Computed values

We ran r²SCAN ΔSCF on r²SCAN+rVV10 geometries on a C atom (in C12H15HfO; bonded to 3 H and C; one of 2 alike) of the adsorbed product of the step O-Hf(MeCp)2(OMe)* + H2O → O-Hf(MeCp)2(OH)* + MeOH (earlier: Hf(MeCp)2Me(OMe) binds at O-H and loses Me as CH4) on hydroxylated monoclinic HfO$_{2}$(-111) surface (2.3 terminal OH/nm², 2.3 bridging OH/nm²) (adsorbed at a surface density of 0.76 × 10¹⁴ per cm²) (remark: not checked against measurements; the product may have lower forms) and found that its core-level C 1s binding-energy shift (relative to C bonded to 3 H and C in gaseous Hf(MeCp)2Me(OMe)) is -0.11 eV, its initial-state part of the C 1s shift (relative to C bonded to 3 H and C in gaseous Hf(MeCp)2Me(OMe)) is 0.69 eV and its final-state (screening) part of the C 1s shift (relative to C bonded to 3 H and C in gaseous Hf(MeCp)2Me(OMe)) is -0.80 eV.

When wurtzite-structure ZnO with 8.33% cation-site occupancy by gallium and 4.17% charge-compensating metal-site vacancies (stress-free, Zn$_{42}$Ga$_{4}$O$_{48}$ SQS supercell, one configuration) is calculated with r²SCAN+rVV10 (remark: not checked against measurements), the electromechanical coupling coefficient k_t² is 9.4 %.

We ran transition-state theory on r²SCAN+rVV10 on the reaction C6H9* + H2 → hexyne + H* at a full inhibitor layer of 3-hexyne (bound by hexyne → C6H9* + ½ H2; 3.2 per nm²) on pristine Ru(0001) (A = 1.57 nm², P = 10 Pa) (remark: this method missed its lab check on layers' densities and losses; a barrierless path may exist; a higher saddle may lie on the way) and found that its decadic logarithm of the reverse reaction rate constant, k in s⁻¹, at 250 °C is 9.0 and its log10 of the reactive sticking probability at 250 °C is -13.6.

When the model's 4 O atoms bonded to three Hf and one Zn in the amorphous HfO2 in a stack of amorphous HfO2 on amorphous InGa3Zn2O8 is calculated with PBEsol on HSE06 geometries (remark: atoms' shifts narrowly missed their lab check; one small model of the interface; includes this model's interface dipole), the mean initial-state ΔBE(O 1s) relative to the a-InGa$_{3}$Zn$_{2}$O$_{8}$ interior average is -0.50 eV, the lowest initial-state O 1s BE shift with respect to the average line position inside the a-InGa$_{3}$Zn$_{2}$O$_{8}$ is -0.59 eV and the maximum initial-state O 1s binding energy minus the corresponding average inside the amorphous InGa$_{3}$Zn$_{2}$O$_{8}$ is -0.36 eV.

When a single Pt-for-Ta substitution 1.2 Å under the terminating Si plane of TaSi$_{2}$(10-12) is calculated with BEEF-vdW on rescaled rev-vdW-DF2 geometries (remark: the same calculation in rev-vdW-DF2 missed its lab check on pure metals), the E$_{sub}$ (Pt replacing Ta, solid Pt and Ta as references) is 0.23 eV and the seg. energy (ref. like site at depth 4.2 Å, negative favors this site) is -1.50 eV.

When an interstitial O$_{2}$ molecule in amorphous In-Ga-Zn oxide (In:Ga:Zn = 2:1:2) (site next to a void, relaxing at q = 0 to triplet O$_{2}$ with no O–metal bonds) is calculated with DD-PBE0 (remark: a learned potential made the glass; not checked against measurements, and a related check on crystals missed; one site in one model), the (-2/0) thermodynamic transition level below the conduction band edge is 0.40 eV, the (-1/0) thermodynamic transition level below the conduction band edge is 0.63 eV and the (-2/-1) thermodynamic transition level below the conduction band edge is 0.16 eV.

We ran rev-vdW-DF2//r²SCAN+rVV10 on tricarbonyl(trimethylenemethane)ruthenium adsorbed on a full inhibitor layer of (dimethylamino)trimethylsilane (bound by SiMe3(NMe2) → SiC3H9* + C2H6N*; 1.3 per nm²) on bare C54 TiSi$_{2}$(001) surface (1.57 nm² supercell) (remark: not checked against measurements; the slab has a lower form) and found that its adsorption energy of the intact molecule, negative when bound is -0.57 eV.

When h-BN-like AlN with 41.7% Cr substitution on the cation sublattice, layers constrained to be planar (stress-free, Al$_{28}$Cr$_{20}$N$_{48}$ SQS supercell, one configuration) is calculated with LDA (remark: not checked against measurements; an electronic state is unsure), the a is 3.304 Å and the c-axis length is 4.035 Å.

We ran r2SCAN on the fcc-Ir(111)/B20-CoSi(001) interface (bottom-to-top order, 15:5 surface-cell match, maximum strain 1%, 3° twist between close-packed rows of successive crystals) (remark: this method missed its lab check; an idealized interface) and found that its W$_{adh}$, CoSi on Ir is 3.50 J/m².

We ran PBEsol on r²SCAN geometries on Co on Ti's site in TiC (space group Fm-3m) (remark: not checked against measurements) and found that its heat of solution of cobalt (references: bulk Co and bulk Ti) is 4.18 eV.

When Sb$_{Ga}$ in monoclinic gallia (charge +2, on the Ga site with 6 O at 1.94 to 2.07 Å, atom: O with 3 Ga at 1.93 to 2.19 Å and 1 Sb at 2.02 Å, 2.0 Å from the defect) is calculated with r²SCAN ΔSCF (remark: such values missed their lab check), the O 1s BE shift referenced to the same crystallographic site in the pristine host is 1.39 eV, the O 1s XPS chemical shift vs. the mean of all oxygen sites in the defect-free crystal is 1.49 eV, the initial-state component of the oxygen 1s XPS chemical shift, referenced to the same crystallographic site in the defect-free host is 1.49 eV and the ΔE$_{B}$(O 1s) due to final-state effects (vs. the same site in the pristine host) is -0.10 eV.

When the aqueous oxidation of the Si-Si bond of Si(OH)-Si at a corner of a ten-atom cage cut from silicon and capped with H, as on a (111) face (a cluster model of silicon) by HO2⁻ (reactants plus 3 explicit H2O, etchant conc. 1 M, multistep oxidative route) is calculated with ωB97M-V/SMD//B3LYP-D4 (remark: this method missed its lab check), the gas-phase electronic contribution to the activation free energy at 25 °C is 39.5 kJ/mol, the contribution of implicit solvation to the free energy of activation at 25 °C is -5.6 kJ/mol, the zero-point energy contribution to the Gibbs free energy of activation at 25 °C is -2.9 kJ/mol, the finite-temperature enthalpy correction to the Gibbs free energy barrier (without ZPVE) at 25 °C is -2.1 kJ/mol and the entropy correction (-TΔS) to the Gibbs activation energy at 25 °C is 7.1 kJ/mol.

We ran r2SCAN on an O atom (bonded to 2 In and 1 Ga; 2.03 Å from the defect) at interstitial H (charge +1; as a hydroxyl; nearest metals Ga at 2.3 Å, Ga at 2.4 Å, In at 2.6 Å, Ga at 3.0 Å and Ga at 3.0 Å) in InGaZnO$_{4}$ (amorphous, quench rate = 3 K/ps) (remark: not checked against measurements; a learned potential made the glass; without the cell's charged background, about 0.2 eV higher per unit of positive charge; with the core hole its sign may differ) and found that its initial-state chemical shift of the O 1s binding energy from its mean in the defect-free film is 0.14 eV and its initial-state ΔBE(O 1s) vs. the same atom without the defect is 0.10 eV.

We ran ωB97M-V/SMD//B3LYP-D4 on H$_{3}$PO$_{4}$-assisted aqueous Si–N bond hydrolysis at Si(OH)$_{2}$-NH in the cyclic silicon nitride cluster model Si(OH)$_{2}$NH(SiH$_{2}$NH)$_{3}$ (explicit solvation by 3 further H2O, 1 mol dm⁻³ etchant, by an associative mechanism) (remark: this method missed its lab check; ωB97M-V's Si-N barriers are far below those from measured etch rates) and found that its Gibbs energy of activation at 25 °C taken as the largest increase from the reactants or any preceding minimum is 57.4 kJ/mol, its log10 of the Eyring rate constant per bond (s⁻¹) at 25 °C and 1 M etchant is 2.7 and its common logarithm of the per-bond second-order rate constant k$_{2}$ in L mol⁻¹ s⁻¹ (Eyring theory, 25 °C, infinite dilution) is 2.7.

We ran ωB97M-V//ωB97X-D3(BJ) on the gas-phase dissociative electron attachment e⁻ + SbCl2(OMe) → SbCl2⁻ + OCH3 (remark: not checked against measurements; a ground state's spin is unsure) and found that its 0 K thermochemical threshold energy is 1.17 eV.

When N_O accompanied by added F near the interface of an a-SiO$_{2}$ layer on a-InGaZnO$_{4}$ (model #2) (z = 1.5 Å into amorphous InGaZnO$_{4}$, with z = 0 at interface 1) is calculated with HSE06 (remark: one site in one model; includes a wider rearrangement of the stack; an unsure charge correction; this method missed its lab check), the (+3/+2) charge transition level above the a-InGaZnO$_{4}$ VBM is 1.04 eV.

We ran PBEsol with spin-orbit coupling on ML GeSe (structure type: SnS) (relaxed from an initially polar configuration at a biaxial strain of +1%) (remark: not checked against measurements) and found that its valence band maximum relative to the vacuum above (at 0.80 of the way from Γ to X) is -4.479 eV and its conduction band minimum relative to the vacuum above (at 0.80 of the way from Γ to X) is -3.510 eV.

We ran LDA on r²SCAN+rVV10 geometries on La in place of Al at the 180° domain wall on (11-20) in wurtzite AlN (the armchair inversion boundary, charge 0, one defect per 107 Å² of wall, wall moving held flat) (remark: not checked against measurements) and found that its activation energy for the domain wall to step through the defect (easier direction) is 1.757 eV, its energy barrier for the DW to step through the point defect, hard direction of motion is 1.757 eV, its highest overall energy barrier for domain-wall motion past the defect in the easier direction is 2.121 eV, its overall energy barrier for the domain wall to pass the defect, harder direction is 2.122 eV and its E$_{b}$ of the pristine domain wall (same wall area) is 1.946 eV.

When the gas-phase dissociative electron attachment e⁻ + MoO2Cl(NEt2) → MoOCl(NEt2)⁻ + O is calculated with PBE0-D3(BJ)//ωB97X-D3(BJ) (remark: not checked against measurements), the 0 K thermochemical threshold energy is 5.15 eV.

When a Ga atom (neighbours O at 1.83, 1.92, 1.92 and 2.12 Å; nearest metal In at 2.94 Å; 1.5 Å from the defect) at an O vacancy (charge +1; the missing O was bonded to 2 Ga and 1 Zn; nearest metals Ga at 1.5 Å, Ga at 1.6 Å, Zn at 3.0 Å, Zn at 3.1 Å and Zn at 3.5 Å) in amorphous 1:3:6 indium-gallium-zinc oxide is calculated with HSE06 on r²SCAN geometries (remark: not checked against measurements; a learned potential made the glass; this method's Ga and In couplings were 30 to 70% too small in two measured radicals; the isotropic part lacks core polarization; this form is never the stable one in HSE06), the isotropic hyperfine coupling a$_{iso}$ of gallium-69 is 663 MHz, the smallest-magnitude principal component of the ⁶⁹Ga HFC tensor is 633 MHz, the principal ⁶⁹Ga HFCC (middle in magnitude) is 635 MHz and the ⁶⁹Ga hyperfine coupling A$_{zz}$ (largest-magnitude principal value) is 720 MHz.

We ran r²SCAN+rVV10 on the ligand transfer F* + BCl3 → Cl* + BFCl2, which hands Cl to a top La atom (originally bonded to 9 F) on LaF3(0001) (1.33 nm² cell) (remark: this method missed its lab check on barriers) and found that its energy barrier from the adsorbed state is 0.39 eV, its transition state energy with respect to the separated reactants is -0.93 eV, its energy barrier of the back reaction from the adsorbed products is 0.31 eV and its overall activation barrier including product desorption (maximum energy increase from any state to a subsequent one) is 0.56 eV.

When the gas-phase ion-pair formation e⁻ + OsCp → Os⁺ + Cp⁻ + e⁻ is calculated with CCSD(T)//ωB97X-D3(BJ) (remark: not checked against measurements; some of this molecule's thresholds have a large triples correction; a structure keeps a stray imaginary mode), the 0 K thermochemical threshold energy is 9.93 eV.

When the surface reaction CH₃CH₂C(O)CCHCHCH* + O* ⟶ CH₃CH₂C(O)CCHCHC* + OH* on the Co(0001) slab is calculated with rev-vdW-DF2 (remark: this method missed its lab check), the activation energy relative to the separately adsorbed reactants is 1.18 eV.

When the gas-phase reaction BEtCl2 → BEtCl + Cl is calculated with a collision-limit estimate on ωB97M-V//PBE0-D3(BJ) (remark: not checked against measurements), the log10(k∞,max/s⁻¹) at 200 °C is -39.8, the log10(k∞,max/s⁻¹) at 300 °C is -29.9 and the log10(k∞,max/s⁻¹) at 400 °C is -22.9.